First-principles data

formula	symmetry	method	shear modulus [GPa]	modulus of elasticity in tension [GPa]	Poisson's coefficient ν	ρ_calc [g/cm^3]	bulk modulus (K) [GPa]	universal anisotropy factor AU
orthorhombic V12Fe3Ni	Pmmm	r2SCAN	97.9	248	0.27	6.96	177	0.52
Y4GeSi3	Pmm2	r2SCAN	68.1	164	0.20	4.84	91.4	0.43